Computed values

compound	case	functional	remark	E_seg relative to a substitutional site in bulk NiAl (negative if bound) [eV]
P occupying a Ni site at the coincidence-site-lattice Σ9 (221)[1-10] symmetric tilt boundary in CsCl-type NiAl	substituted for the most compressed Ni atom, one solute atom per 0.74 nm² of grain boundary	r2SCAN	not checked against measurements	-1.68